compound, symmetry, case, method, remark, result
CaAlSiH, P3m1, "(11-20) surface, 4.1 Å film", HSE06, -, VBM depth below vacuum 4.14 eV
ilmenite-type ZnSnO3, R-3, "(10-11) surface, 13.1 Å film", vdW-DF-C09, -, EA 5.34 eV
PdTa₈, No. 139, -, MACE-MPA-0 (machine-learned potential), -, formation energy -0.08 eV atom⁻¹
AlCo₂Zr₂, No. 127, "neutral oxygen interstitial, 30-site supercell, all Δμ = 0 relative to the elemental phases", HSE06, doubtful: it includes the strain energy of another functional's geometry, E_f -3.31 eV